Computed values

With GGA-PBEsol, we obtain for antisite disorder in Al3Li (Pm-3m) (long-range order parameter 0.74, where 1 is ordered and 0 random) a density of states at the Fermi level of 0.35 states/(eV atom) and an energy above the perfect crystal of 0.019 eV/atom.

Calculations on a freestanding 0.75 nm (100) film of ruthenium aluminide (RuAl) (Pm-3m) (5 atomic layers, Al-terminated on both sides, ordered H adlayer of 5.6 atoms/nm² on the top surface) with RPBE on rescaled r²SCAN geometries (remark: not checked against measurements) yield an adsorption energy per H atom (against ½ H2, negative if bound, without zero-point energy) of -0.01 eV.